1. intermetallic NbRuRhIr (Pmmm): r²SCAN field gradient Vzz (Ru) -1.76 ×10²¹ V/m²
2. CaPdPtIn2 (P4/nmm): r²SCAN field gradient Vzz (Pt) -10.1 ×10²¹ V/m², field gradient's asymmetry (Pt) 0.00
3. cesium yttrium mercury selenide (CsYHgSe3) (Cmcm): r2SCAN+rVV10 field gradient Vzz (Hg) -18.7 ×10²¹ V/m², field gradient's asymmetry (Hg) 0.30, quadrupole coupling size (Hg) 175 MHz, highest NQR line (Hg) 88.9 MHz
4. iridium oxide (IrO3) (P6322): r²SCAN field gradient Vzz (Ir) 10.1 ×10²¹ V/m², field gradient's asymmetry (Ir) 0.00, quadrupole coupling size (Ir) 200 MHz, highest NQR line (Ir) 100 MHz
5. intermetallic HfTiAu (P4/nmm): r²SCAN field gradient Vzz (Au) -18.8 ×10²¹ V/m², field gradient's asymmetry (Au) 0.00, quadrupole coupling size (Au) 249 MHz, highest NQR line (Au) 124 MHz
6. ytterbium iridium antimonide (YbIrSb) (Pnma): r²SCAN field gradient Vzz (Ir) 17.3 ×10²¹ V/m², field gradient's asymmetry (Ir) 0.13, quadrupole coupling size (Ir) 341 MHz, highest NQR line (Ir) 171 MHz
7. intermetallic Y5PtAu2 (Pbam): r²SCAN field gradient Vzz (Pt) 37.8 ×10²¹ V/m², field gradient's asymmetry (Pt) 0.38, field gradient Vzz (Au) -28.9 ×10²¹ V/m², field gradient's asymmetry (Au) 0.83, quadrupole coupling size (Au) 383 MHz, highest NQR line (Au) 212 MHz
8. intermetallic FeNi4Pt (C2/m): r²SCAN field gradient Vzz (Pt) -3.56 ×10²¹ V/m², field gradient's asymmetry (Pt) 0.93
9. intermetallic SrCa4Ir (Immm): r²SCAN field gradient Vzz (Ir) -23.1 ×10²¹ V/m², field gradient's asymmetry (Ir) 0.41
10. scandium gold antimonide (ScAu2Sb) (P4/mmm): r²SCAN field gradient Vzz (Au) -6.53 ×10²¹ V/m², field gradient's asymmetry (Au) 0.59
11. ytterbium gold oxide (Yb3AuO6) (P-1): r²SCAN field gradient Vzz (Au) 12.7 ×10²¹ V/m², field gradient's asymmetry (Au) 0.51, quadrupole coupling size (Au) 168 MHz, highest NQR line (Au) 87.4 MHz
12. intermetallic Ti2RhAu (P4/mmm): r²SCAN field gradient Vzz (Au) -2.55 ×10²¹ V/m², field gradient's asymmetry (Au) 0.00, quadrupole coupling size (Au) 33.7 MHz, highest NQR line (Au) 16.8 MHz
13. gold germanide (Au12Ge) (Im-3): r²SCAN field gradient Vzz (Au) 5.99 ×10²¹ V/m², field gradient's asymmetry (Au) 0.18, quadrupole coupling size (Au) 79.2 MHz, highest NQR line (Au) 39.8 MHz
14. intermetallic Ba2IrPdGa6 (R-3m): r²SCAN field gradient Vzz (Ir) 4.99 ×10²¹ V/m², field gradient's asymmetry (Ir) 0.00
15. rubidium mercury ruthenium bromide (RbHg2RuBr8) (P-1): r2SCAN+rVV10 field gradient Vzz (Hg) -29.6 ×10²¹ V/m², field gradient's asymmetry (Hg) 0.72
16. intermetallic Ir2MnGa (P4/mmm): r²SCAN field gradient Vzz (Ir) -1.35 ×10²¹ V/m², field gradient's asymmetry (Ir) 0.48, quadrupole coupling size (Ir) 26.6 MHz, highest NQR line (Ir) 13.8 MHz